First-principles data

At the Meep, on r2SCAN+rVV10 level, Ir2Te5 (P1, #1) (gap: HSE06, wavelength: 365, period: 100, width: 30, height: 150) shows a wire-grid extinction ratio at 365 nm of 43.7 dB and a wire-grid transmittance at 365 nm of 62 %.
According to Meep, on r2SCAN with the gap of HSE06, ScZrCoNiAs2 (R3m) has a wire-grid extinction ratio at 365 nm of 59.6 dB and a wire-grid transmittance at 365 nm of 57 %.
According to Meep, on r2SCAN, Hf2Ni4Cu (C2/m, #12) has a wire-grid extinction ratio at 365 nm of 36.3 dB and a wire-grid transmittance at 365 nm of 64 %.
At the Meep, on r2SCAN+U level, CoPt2RhO5 (Imm2, #44) (gap: HSE06, wavelength: 365, period: 100, width: 30, height: 150) shows a wire-grid extinction ratio at 365 nm of 11.8 dB and a wire-grid transmittance at 365 nm of 68 %.
According to Meep, on r2SCAN, W23Si44Bi8As2 (Pmmm, #47) has a wire-grid extinction ratio at 365 nm of 47.1 dB and a wire-grid transmittance at 365 nm of 60 %.
According to Meep, on r2SCAN, Mo3Al2Ge4 (C2, #5) has a wire-grid extinction ratio at 365 nm of 56.2 dB and a wire-grid transmittance at 365 nm of 59 %.
According to Meep, on r2SCAN with the gap of HSE06, InGaSb2 (I-42d) has a wire-grid extinction ratio at 365 nm of 37.9 dB and a wire-grid transmittance at 365 nm of 61 %.
According to Meep, on r2SCAN, MgVRu2 (Fm-3m, #225) has a wire-grid extinction ratio at 365 nm of 34.7 dB and a wire-grid transmittance at 365 nm of 73 %.
According to Meep, on r2SCAN with the gap of HSE06, Ru4Ge3Si (R3) has a wire-grid extinction ratio at 365 nm of 39.6 dB and a wire-grid transmittance at 365 nm of 63 %.
According to an index that was given by hand, ScPtBi (F-43m, #216) (gap: HSE06, wavelength: 365, period: 100, width: 30, height: 150) (remark: with an index that was given by hand) has a wire-grid extinction ratio at 365 nm of 35.8 dB, a wire-grid transmittance at 365 nm of 64 %, a film's refractive index n at 365 nm of 3.12 and a film's extinction coefficient k at 365 nm of 2.50.
At the Meep, on r2SCAN level, titanium(II) oxide (P-62m, #189) (gap: HSE06, wavelength: 365, period: 100, width: 30, height: 150) shows a wire-grid extinction ratio at 365 nm of 27.9 dB and a wire-grid transmittance at 365 nm of 67 %.
According to Meep, on r2SCAN, MgHfPt2Sb2 (I-42d, #122) has a wire-grid extinction ratio at 365 nm of 40.3 dB and a wire-grid transmittance at 365 nm of 62 %.
According to Meep, on r2SCAN+rVV10 with the gap of HSE06, Li8Ag4BiSb3 (P-43m, #215) has a wire-grid extinction ratio at 365 nm of 57.3 dB and a wire-grid transmittance at 365 nm of 56 %.
At the Meep, on r2SCAN with the gap of HSE06 level, Ta3Nb3V2Ir8Ge8 (Pmm2) shows a wire-grid extinction ratio at 365 nm of 52.9 dB and a wire-grid transmittance at 365 nm of 55 %.
At the Meep, on r2SCAN level, HfTiO (Cmmm, #65) shows a wire-grid extinction ratio at 365 nm of 24.9 dB and a wire-grid transmittance at 365 nm of 65 %.